First-principles data

We ran r2SCAN meta-GGA on B incorporated on the Al sublattice (B_{Al}) in magnesium aluminate spinel (remark: this charge state isn't settled) and found that its Bader charge of the B atom (defect charge +3) is 2.43 e, its Bader charge of the B atom (defect charge 0) is 2.43 e and its Bader charge of the B atom (defect charge -2) is 0.86 e.

When the gas-phase dissociative electron attachment e⁻ + Zr(NEtMe) → Zr⁻ + NEtMe is calculated with PBE0-D3(BJ)//ωB97X-D3(BJ) (remark: not checked against measurements; a ground state's spin is unsure; an atom's spin-orbit lowering may be too small), the thermochemical threshold energy at 0 K is 2.87 eV.

We ran PBE0-D3(BJ)/SMD//B3LYP-D4 with no outer waters and a literature proton hydration energy on the acid dissociation [Zn(NH2OH)(H2O)5]²⁺ ⇌ [Zn(NH2OH)(OH)(H2O)4]⁺ + H⁺ in water (ligand, in any protonation state: hydroxylamine) (remark: the same calculation in ωB97M-V/SMD missed its lab check; the method's mean absolute error on like measurements is 4.1 log units; a structure keeps a stray imaginary mode) and found that its pKa at 25 °C is 7.6.

When the Pt(111)/wz-Al0.67Sc0.33N(0001)/Pt(111) heterostructure under short-circuit conditions (8 cation planes thick, ordered alloy with zigzag chains of the rarer cation, fcc Pt strained to fit the film, abrupt single-domain model, with 1/3 N removed for each outermost cation at its top interface, polarized toward the top interface) is calculated with HSE06 band edges on the r²SCAN+rVV10 line-up (remark: this method missed its lab check), the electron barrier (interface that the polarization points away from) is 1.99 eV, the electron barrier (interface that the polarization points toward) is 0.66 eV, the hole barrier (interface that the polarization points away from) is 1.87 eV and the hole barrier (interface that the polarization points toward) is 3.19 eV.

We ran harmonic transition-state theory on rev-vdW-DF2 on the reaction cod* → cyclo[CH2CH2CHCHCH2CHCHCH]* + H* on Al-terminated θ-CuAl2(001) (cod: 1,5-cyclooctadiene) (remark: this method missed its lab check on barriers) and found that its log10 of the forward rate constant in s⁻¹ (200 °C) is 1.8, its log10 of the forward rate constant in s⁻¹ (300 °C) is 3.6, its log10 of the forward rate constant in s⁻¹ (400 °C) is 4.9, its log10 of the backward rate constant in s⁻¹ (300 °C, per site at unit coverages) is 4.4 and its log10 of the reaction probability per collision from the gas (300 °C) is -3.2.

We ran B2GP-PLYP-D3(BJ)//ωB97X-D3(BJ) on neutral loss of OH on electron ionization of gaseous InCl2(OH) (products: InCl2⁺ + OH + 2 e⁻) (remark: not checked against measurements) and found that its thermochemical threshold energy at 0 K is 11.56 eV.

We ran r²SCAN-D4/SMD//B3LYP-D4 with no outer waters on [TiO(OH)4]2- + C2H4O2 = [TiO(C2H3O2)(OH)3(H2O)]2- (aqueous) (ligand, in any protonation state: acetate) (remark: not checked against measurements, and ωB97M-V/SMD's mean absolute error on binding constants is 8.1 log units) and found that its log10 of the equilibrium constant at 25 °C is 6.2.

When gaseous CHF2Cl (name: chlorodifluoromethane) is calculated with ωB97M-V without VV10//ωB97X-D3(BJ), the dipole moment is 1.44 D and the mean static electronic polarizability is 4.68 Å³.

We ran r²SCAN + SOC on nickel monosilicide in Pmmn, orthorhombic (with the a axis shorter than b) (remark: not checked against measurements) and found that its product ρλ of resistivity and mean free path (constant mean free path, along a) is 14.5 ×10⁻¹⁶ Ω m², its product ρλ of resistivity and mean free path (constant mean free path, along b) is 16.1 ×10⁻¹⁶ Ω m², its product ρλ of resistivity and mean free path (constant mean free path, along c) is 11.1 ×10⁻¹⁶ Ω m² and its product ρλ of resistivity and mean free path (constant mean free path, averaged over directions) is 13.5 ×10⁻¹⁶ Ω m².

We ran B2GP-PLYP-D3(BJ)//ωB97X-D3(BJ) on the gas-phase dissociative ionization e⁻ + TaMe → Ta + CH3⁺ + 2 e⁻ (remark: not checked against measurements; an atom's spin-orbit lowering may be too small) and found that its thermochemical threshold energy at 0 K is 12.25 eV.

We ran HSE06-D3(BJ)//r²SCAN+rVV10 with a ωB97M-V cluster correction on the etch step (*O)2SiF2 + CH2F2(g) → (*O)SiF3 + *OCH2F (CH2F2 breaking the Si-O back bond; once the site has reacted with 1 HF) on amorphous SiO2 with a surface OH concentration of 4.1 × 10¹⁴ cm⁻² (at the Si that starts bonded to F at 1.57, F at 1.58, O at 1.60 and O at 1.61 Å, whose 1.61 Å bond breaks, 1.45 nm² cell) (remark: r2SCAN+rVV10 missed its lab check on barriers; one patch of a glass that a learned potential made; one site of one small amorphous model; the surface is metastable, as it has a lower form) and found that its activation barrier (from the adsorbed state) is 2.49 eV, its transition-state energy (relative to the separated reactants) is 2.04 eV and its reverse barrier is 2.44 eV.

When substitutional H on the S site in freestanding 1T-PtS2 monolayer is calculated with r²SCAN+rVV10, the most stable charge with Fermi level in mid gap is 0.00 e.

We ran RPBE//rev-vdW-DF2 on the elementary step SiHOH* → OH* + SiH* over the Si termination of hexagonal MoSi2(10-11) and found that its activation barrier from the adsorbed reactant is 0.17 eV.

We ran r2SCAN meta-GGA on Rh at an interstitial site (Rh_{i}) in m-hafnium oxide (charge +1) and found that its Bader charge of O (mean over 4 atoms 2.0 Å from the defect's centre) is -1.23 e, its Bader charge of Hf (mean over 2 atoms 2.5 Å from the defect's centre) is 2.57 e, its Bader charge of O (mean over 2 atoms 2.8 Å from the defect's centre) is -1.35 e, its Bader charge of Hf (mean over 2 atoms 2.9 Å from the defect's centre) is 2.64 e, its Bader charge of O (mean over 2 atoms 3.1 Å from the defect's centre) is -1.35 e and its Bader charge of Hf (mean over 2 atoms 3.3 Å from the defect's centre) is 2.65 e.

When cyclo[CH(SiI3)CHCHCHCH] adsorbed on Si-terminated C49-TiSi2(021) (axes a < c < b) is calculated with RPBE//rev-vdW-DF2 (remark: the same calculation in rev-vdW-DF2 missed its lab check), the adsorption energy (negative if bound) is 0.29 eV and the formation energy (against HI(g), SiH4(g), CH4(g) and H2(g)) is 5.17 eV.

We ran LAK on r²SCAN geometries on InGaZnO4 (R3m) with W on 11.1% of the Ga sites (1.4×10²¹ cm⁻³) (crystal with Ga and Zn in separate layers, periodic array of neutral dopants, at the undoped r2SCAN lattice, site symmetry m, no spin-orbit coupling) (remark: the same calculation in HSE06 missed its lab check; another form is close in energy, and other methods may prefer it) and found that its optical effective mass along c (undoped host with as many electrons in rigid bands) is 0.518 m_e and its optical effective mass perpendicular to c (undoped host with as many electrons in rigid bands) is 0.444 m_e.

When the reconstructed fluorinated (010) surface of β-Ga2O3, with F in terminal and bridging sites, following adsorption of 0.7 HF per nm² (1.37 nm² cell) is calculated with r²SCAN+rVV10 (remark: a rebuilt layer, which a real surface needn't reach), the mean Bader charge (added F bonded to 1 Ga) is -0.73 e and the mean F-Ga bond length (added F bonded to 1 Ga) is 1.777 Å.

When Cu diffusion via vacancies in molybdenum monocarbide in P-6m2, hexagonal (on C's site, paired with a vacancy of C) is calculated with RPBE on r²SCAN geometries (remark: not checked against measurements), the solute-vacancy binding energy (positive if they attract) is 0.31 eV.

When the gas-phase dissociative ionization e⁻ + TiF2(OH)2 → TiF2(OH)⁺ + OH + 2 e⁻ is calculated with r²SCAN-D4//ωB97X-D3(BJ) (remark: not checked against measurements), the thermochemical threshold energy at 0 K is 13.05 eV.

When Al-doped Σ5 (210)[001] symmetric tilt grain boundary of bcc Mo (one solute atom per 0.89 nm²) is calculated with RPBE (remark: the same calculation in r2SCAN missed its lab check), the segregation energy from a substitutional site in bulk Mo (negative if bound) (most stable site) is -0.25 eV.

When the reaction Si-H* + hexyne → Si-(hexyne·H)* (hexyne = 3-hexyne) on Si(100)-(2×1), with one H on each dimer atom (1.18 nm² cell, gas at 10 Pa) is calculated with transition-state theory on r²SCAN+rVV10 (remark: this method missed its lab check on sticking probabilities; a higher saddle may lie on the way; an unconfirmed saddle), the Arrhenius activation energy of the reaction from the adsorbed state (250 °C) is 1.11 eV, the log10 of the prefactor of the reaction from the adsorbed state in s⁻¹ (250 °C) is 11.3, the log10 of the rate constant of the reaction from the adsorbed state in s⁻¹ (250 °C) is 0.6, the log10 of the reverse rate constant in s⁻¹ (250 °C) is -13.3 and the log10 of the reaction probability per collision (250 °C) is -13.2.

When a freestanding 0.64 nm (110) film of IrAl in Pm-3m, cubic (3 atomic layers) is calculated with PBEsol on rescaled r²SCAN geometries (remark: not checked against measurements), the excess energy over the bulk crystal (0 K) is 0.591 eV/atom and the excess energy per nominal surface area (0 K) is 2.25 J/m².

We ran LC-ωPBE-D3(BJ)/SMD//B3LYP-D4 on the aqueous cleavage of the Si-N bond of Si(NH2)2(OH)-NHSiH3 (a cluster model of silicon nitride) by two HF (3 further explicit waters, etchant at 1 mol/L, its parts already together, associative path) (remark: this method missed its lab check) and found that its Gibbs energy of the reactant complex relative to the separated reactants (25 °C) is -15.7 kJ/mol, its Gibbs energy of the first transition state relative to the separated reactants (Si-F forms, 25 °C) is 8.8 kJ/mol, its Gibbs energy of the first intermediate relative to the separated reactants (adduct, 25 °C) is -43.5 kJ/mol, its Gibbs energy of the second transition state relative to the separated reactants (3 H transfers, 25 °C) is -38.1 kJ/mol, its Gibbs energy of the second intermediate relative to the separated reactants (adduct, 25 °C) is -71.6 kJ/mol and its Gibbs energy of the third transition state relative to the separated reactants (Si-F forms, 25 °C) is -47.7 kJ/mol.

When the gas-phase dissociative ionization e⁻ + ZrF2(OH) → ZrF(OH) + F⁺ + 2 e⁻ is calculated with CCSD(T)//ωB97X-D3(BJ) (remark: not checked against measurements; a ground state's spin is unsure), the thermochemical threshold energy at 0 K is 24.32 eV.

We ran B2GP-PLYP-D3(BJ)//ωB97X-D3(BJ) on the gas-phase dissociative ionization e⁻ + AlMe2(NCO) → AlMe(NCO) + CH3⁺ + 2 e⁻ (remark: not checked against measurements) and found that its thermochemical threshold energy at 0 K is 13.28 eV.

When La-doped wurtzite AlN (25% of cations replaced), dopants in full columns along [0001] (stress-free, Al36La12N48 cell) is calculated with r²SCAN+rVV10, the effective coordination number of Al is 3.9, the mean bond length of Al is 1.919 Å, the effective coordination number of La is 4.3, the mean bond length of La is 2.401 Å, the effective coordination number of N is 3.2 and the mean bond length of N is 1.933 Å.

When Na at an interstitial site (Na_{i}) in YAG (YAG) is calculated with DD-RSH-CAM, the distance from the Na atom to its nearest neighbour, O (charge +1) is 1.99 Å and the distance from the Na atom to its nearest neighbour, O (charge 0) is 1.99 Å.

We ran r2SCAN meta-GGA on a-HfO2/a-SiO2 interface with a nearby oxygen vacancy (5.4 Å into the amorphous SiO2 from interface 1, total charge 0, reaction: Si-Si + H2 → Si-H + H-Si) (remark: one path at one site in one model; the products have a lower arrangement; not checked against measurements) and found that its reverse barrier is 1.75 eV and its reaction energy (final less initial state) is 1.54 eV.

When electron-impact ion-pair formation from gas-phase TiO(OH) giving Ti(OH)⁺ and O⁻ is calculated with PBE0-D3(BJ)//ωB97X-D3(BJ) (remark: not checked against measurements; an electronic state is unsure), the thermochemical threshold energy at 0 K is 11.74 eV.

When SF4 adsorbed on bare anatase TiO2(101) (coverage 0.86 per nm², reacted: split into SF3 (on O) and F (on Ti), 1 S-F bond opened) is calculated with r²SCAN+rVV10, the shortest bond from adsorbate F to surface Ti is 1.80 Å and the shortest bond from adsorbate S to surface O is 1.75 Å.

When (Ca, H) co-doped anatase TiO2 (1 Ca_Ti + 2 H_i in 16 f.u.) (lowest arrangement found, stress-free, space group C2, the ideal anatase cell's axes a ≤ b) is calculated with r²SCAN+rVV10 (remark: not checked against measurements), the lattice constant a is 3.790 Å, the lattice constant b is 3.790 Å, the lattice constant c is 9.780 Å, the volume per formula unit is 35.12 Å³ and the largest deviation of a cell angle from 90° is 0.3 degrees.

We ran B3LYP-D4/C-PCM with no outer waters on aqueous [Ta(NO3)(OH)4(H2O)] (distorted octahedral, singlet, ligand bound by 1 O; ligand, in any protonation state: nitrate) and found that its highest harmonic wavenumber is 3826 cm-1.